C10H16N2O3Te4 (space group C2/c) by SCAN+rVV10 => formation energy -0.1 eV/atom
Ga3AlPSb3 (space group Pmm2) by DFT-PBEsol => formation energy -0.2 eV/atom
HfTi$_{3}$C$_{2}$N$_{2}$ (space group Pmmm) by DFT-PBEsol => formation energy -1.4 eV/atom
cesium hexafluorosilicate (Cs$_{2}$SiF$_{6}$) (space group Fm-3m) by DFT (LDA) (remark: doubtful: it includes the strain energy of another functional's geometry) => formation energy -3.5 eV/atom; vs expt.: formation enthalpy = -2801 kJ/mol (298 K)
FeCoPd2 (space group P3m1) by SevenNet-l3i5 (machine-learned potential) => formation energy 0.0 eV/atom
RhCu11 (space group C2/m) by DFT-r2SCAN => formation energy 0.0 eV/atom
lanthanum indium hydride (LaInH$_{6}$) (space group R-3m) by DFT-r2SCAN => formation energy 0.0 eV/atom
InAl4P4Sb (space group R3m) by DFT-r2SCAN => formation energy -0.5 eV/atom
UWB4 (space group Cmmm) by DFT-PBEsol => formation energy -0.5 eV/atom
intermetallic Sc$_{6}$Zn$_{5}$In (space group Cmmm) by PET-MAD-S 1.6 (machine-learned potential) => formation energy -0.5 eV/atom
Pb$_{2}$Hg$_{2}$S$_{3}$Te (space group Amm2) by DFT-r2SCAN => formation energy -0.3 eV/atom
NaScS2 (space group P63/mmc) by SevenNet-l3i5 (machine-learned potential) => formation energy -1.7 eV/atom